Calculated properties

* single H atom on RuSi (CsCl type) (110) terminated by both Ru and Si, with 6.2 preadsorbed P per nm², slab area 0.97 × 10⁻¹⁴ cm² per cell: RPBE//rev-vdW-DF2 (remark: the same calculation in rev-vdW-DF2 missed its lab check on clean surfaces) formation energy (against H2(g)) 0.08 eV, change in adsorption energy from the clean surface (positive if weaker) 0.17 eV